| Compound | Symmetry | System | Functional | Remark | Result |
|---|---|---|---|---|---|
| Nb₂W₂CN₃ | Pmm2, #25 | - | HSE03 | - | calculated band gap 0.00 eV |
| ordered GaAs₀.₈Sb₀.₂ | Imm2, #44 | - | v2-sregTM | - | mean electron mass 0.04 m_e |
| SrPt2B2N | I4/mmm | at 5 GPa | mBEEF | - | volume 12.6 Å³/atom |
| dizirconium silicide | I4/mcm, #140 | under biaxial strain of +1.6% in the (001) plane, other dimensions fixed | PBEsol | without LO-TO splitting | top optical phonon 323 cm-1 |
| WPtCu | P4/nmm, #129 | - | SCAN+rVV10 | - | density of states within about 0.2 eV of the Fermi level 0.434 states/eV per atom |
| Ti2V2CN3 | Cmmm | - | r2SCAN | - | energy of formation -1.40 eV/atom |
| Zr3PtPd2Al3 | P-62m | - | r2SCAN | - | density of states within about 0.2 eV of the Fermi level 0.647 states/eV per atom |
| MgSbSe2I | C2/m | - | MACE-MPA-0 (machine-learned potential) | - | energy of formation -0.75 eV/atom |
| SiGe | Pmma | +4.5% biaxial strain in the (010) plane | r2SCAN | - | lattice constant a 4.097 Å; lattice constant b 3.864 Å; lattice constant c 5.793 Å; density 3.647 g/cm³; mean distance to the nearest neighbour 2.434 Å; shortest distance from Si to its first shell of neighbours 2.434 Å |
| Al₂Ga₂GeAs₂Se | C2, #5 | - | PBEsol | - | longitudinal speed of sound in a polycrystal 5.024 km/s; transverse speed of sound in a polycrystal 2.846 km/s; elastic Debye temperature 330.4 K |
| In₅P₂AsSb₂ | R3m, #160 | - | PBEsol | - | shear modulus (Hill average) 23.52 GPa; Young's modulus (Hill average) 61.35 GPa; elastic constant C11 86.69 GPa; elastic constant C12 37.68 GPa; elastic constant C13 30.64 GPa; elastic constant C33 98.81 GPa |
| SrCaSc4O8 | F-43m | +2.25% biaxial strain in the (110) plane | rigid-ion Morse (force field) | - | energy relative to the unstrained cell 8.642 meV/atom; mean in-plane stress, positive in tension 4.444 GPa |
| ScBiO₃ | Cc, #9 | biaxial ε∥ = +1.5%, (001) plane | PBE0 | - | calculated band gap 4.76 eV |
| Cs₂La₂SSe₃ | P3m1, #156 | biaxial ε∥ = -0.75%, (0001) plane | rMS-RPBEl | - | calculated band gap 2.61 eV |
| Ga₂Al₂PAs₃ | P3m1, #156 | - | LAK | - | calculated band gap 1.82 eV |
| RbCsO | F4̄3m, #216 | - | DD-PBE0 | - | onset of strong absorption (10 per μm) 4.466 eV; reflectance at 589 nm 9.028 %; refractive index at 589 nm 1.859; extinction coefficient at 589 nm 0.000; refractive index at 193 nm 1.947; extinction coefficient at 193 nm 0.145 |
| Mg₂AlNbO₆ | I4/m, #87 | - | HSE06 | - | volume 10.2 Å³/atom |
| Sr₂IrRuFe₂Pb₄ | C222, #21 | - | optB88-vdW | doubtful: it includes the strain energy of another functional's geometry | energy of formation 0.18 eV/atom |
| TiV₂Mn | Immm, #71 | - | HSE06 | - | volume 13.0 Å³/atom |
| InAl₂Se₃ | C2/m, #12 | - | r2SCAN+D4 | doubtful: it includes the strain energy of another functional's geometry | energy of formation -0.75 eV/atom |
| Ni₂AuSn | Fm3̄m, #225 | - | r2SCAN+SOC | - | density of states within about 0.2 eV of the Fermi level 0.505 states/eV per atom |
| Rh₄TiAl₅ | P4/mmm, #123 | fixed Rh₄CuAl₅ cell | r2SCAN | - | mean distance to the nearest neighbour 2.557 Å; mean distance from the Ti site to its 8 nearest neighbours 2.713 Å |
| Ir₂Ni | P3̄m1, #164 | uniaxially strained by -1% along [112̄0] | r2SCAN | - | lattice constant a 2.680 Å; lattice constant c 6.368 Å; density 18.71 g/cm³; mean distance to the nearest neighbour 2.577 Å; shortest distance from Ni to its first shell of neighbours 2.577 Å; longest distance from Ni to its first shell of neighbours 2.680 Å |
| LiScPt | P2₁/m, #11 | - | r2SCAN+SOC | - | density of states within about 0.4 eV of the Fermi level 0.510 states/eV per atom |
| Cs₂TlVSe₄ | I4̄2m, #121 | pressure: 0.5 GPa | DD-r2SCANH | - | calculated smallest direct gap 2.970 eV |
| Sr₂NiO₃ | Immm, #71 | - | PBEsol | - | bulk modulus 115 GPa |
| MgSnSSe | C2/m, #12 | - | GAM | - | energy of formation -0.51 eV/atom |
| MgPb₂S₂Se | I4/mmm, #139 | pressure: 2 GPa | r2SCAN50 | - | calculated band gap 3.48 eV |
| SrMg₂H₆ | P3̄1m, #162 | - | PBEsol | - | static permittivity 23.0 |
| BeHgS₂ | P4̄m2, #115 | uniaxially strained by -2.25% along [001] | PBEsol on HSE06 bands+SOC | doubtful | electron mobility at 300 K (mean over directions) 211.3 cm²/(V s); electron mobility at 300 K (along the stress) 225.1 cm²/(V s); electron mobility at 300 K (across the stress, on average) 204.4 cm²/(V s); hole mobility at 300 K (mean over directions) 34.79 cm²/(V s); hole mobility at 300 K (along the stress) 42.67 cm²/(V s); hole mobility at 300 K (across the stress, on average) 30.85 cm²/(V s) |
| SnTeS₄ | P2/m, #10 | - | optB88-vdW | - | volume 24.4 Å³/atom |
| indium niobate | Cmmm, #65 | - | r2SCAN0 | - | calculated smallest direct gap 4.764 eV |